Calculated properties

According to r2SCAN, an O vacancy near the interface of orthorhombic HfO₂(100) on amorphous SiO₂ (site 3.0 Å deep in the orthorhombic HfO₂ layer from interface 1, bound to 4 Hf atoms) (remark: one site in one model; a metastable level in HSE06; the same calculation in HSE06 missed its lab check) has an E_t − E_V (0/-1, o-HfO₂) of 4.57 eV and an E_t − E_V (-1/-2, o-HfO₂) of 4.47 eV.